We ran WC on VRuCoSi3 (R3m) (-1% (0001) biaxial strain) and found that its DOS near E_F (about ±0.2 eV) is 0.612 states/eV per atom.
When HfSnS2Se2 (Cm) (ε_[001] = -4.5%, uniaxial) is calculated with DFT-LDA, the DOS near E_F (about ±0.2 eV) is 0.152 states/eV per atom.
We ran DFT-LDA on Sc3CuRh2Ga3 (P-62m) and found that its DOS near E_F (about ±0.2 eV) is 0.644 states/eV per atom.
When manganese monophosphide (Cmcm) is calculated with TM (remark: doubtful: the cell isn't fully relaxed), the DOS near E_F (about ±0.2 eV) is 0.721 states/eV per atom and the average Fermi velocity is 2.215 10⁵ m/s.